Computed values

With r2SCAN meta-GGA, we obtain for the CdSe(000-1)–Zr3Si2 interface a γ_int of -0.27 J/m2.

Calculations on the ZnO(000-1)–TiIr3 interface with r2SCAN meta-GGA yield a γ_int of 0.24 J/m2.

Calculations on the Ge(100)–ScPd3 interface with r2SCAN meta-GGA yield a γ_int of 0.30 J/m2.

Calculations on the ZnSe(001)–RhTe interface with r2SCAN meta-GGA yield a γ_int of 0.68 J/m2.